Formula; Symmetry; System; Theory; Result
CaIrCoSi2; I-4m2; -; r2SCAN; "cell length a 3.979 Å; length of lattice vector c 9.985 Å"
tetragonal Sc₅Sb₄Te; I4/mmm, No. 139; -; r2SCAN; "cell length a 4.164 Å; length of lattice vector c 29.45 Å; crystallographic density Dx 5.459 g/cm3; mean nearest-neighbour distance 2.919 Å; mean nearest-neighbour (NN) distance of antimony for a coordination number of 6 2.940 Å"
orthorhombic Ti₅Ru₆As; Immm, No. 71; -; r2SCAN; "cell length a 4.311 Å; b lattice parameter 6.098 Å; length of lattice vector c 12.97 Å; crystallographic density Dx 8.970 g/cm3; mean nearest-neighbour distance 2.634 Å; closest atom–atom distance 2.632 Å"
tetragonal Zn₃Se₂Te; I4̄m2, No. 119; S_Se, 1 of 10 replaced; r2SCAN; "cell length a 4.109 Å; length of lattice vector c 17.32 Å; mean dopant–neighbour distance over the 4 closest atoms 2.377 Å; volumetric strain based on volume per atom -0.954 %"
tetragonal Cu₂ZnGeTe₄; I4̄, No. 82; vanadium-on-Ge substitution, 1 of 4 replaced; r2SCAN; "cell length a 6.003 Å; length of lattice vector c 12.07 Å; mean dopant–neighbour distance over the 4 closest atoms 2.640 Å; volumetric strain based on volume per atom -0.073 %"
rhombohedral Sc₈P₃S₄O; R3̄m, No. 166; Se_P, 1 of 6 replaced; r2SCAN; "cell length a 7.318 Å; length of lattice vector c 18.03 Å; mean dopant–neighbour distance over the 6 closest atoms 2.665 Å; volumetric strain based on volume per atom 0.509 %"
monoclinic Ag₂Pd₃Sn; C2/m, No. 12; -; r2SCAN; "cell length a 8.501 Å; b lattice parameter 4.229 Å; length of lattice vector c 5.619 Å; crystallographic density Dx 10.96 g/cm3; mean nearest-neighbour distance 2.763 Å; β (conventional cell) 101.4 deg"
Zr3TiO8; Fmm2; Hf substituting for Zr (4-fold site), 1 in 6; r2SCAN; "cell length a 7.103 Å; b lattice parameter 7.143 Å; length of lattice vector c 10.45 Å; mean dopant–neighbour distance over the 4 closest atoms 2.033 Å; volumetric strain based on volume per atom -0.459 %"